DFT results

α-cristobalite SiO2(101) with 4.9 single silanols per nm², S atom (in C2H5S; bonded to C, and to Si of the surface; accepting an H bond from O) of the adsorbed product of the step OH* + EtSH → SEt* + H2O, coverage 0.61 per nm² / r²SCAN on r²SCAN+rVV10 geometries (remark: the product may have lower forms) / Q_Bader of S (ground state) -0.79 e / final-state partial charge on S from Bader analysis, including the charge of the core hole -0.43 e / screening electrons gained by the adsorbate with the core hole (Bader count, which overstates charge transfer) 0.23
clean β-Si₃N₄(0001) surface, S atom (bonded to 2 H, and to Si of the surface) of intact adsorbed H2S, surface coverage 0.67 nm⁻² / r²SCAN on r²SCAN+rVV10 geometries (remark: the surface is metastable, as it has a lower form; at best metastable, as a reacted form is lower) / Q_Bader of S (ground state) 0.01 e / final-state partial charge on S from Bader analysis, including the charge of the core hole -0.11 e / screening electrons gained by the adsorbate with the core hole (Bader count, which overstates charge transfer) 0.33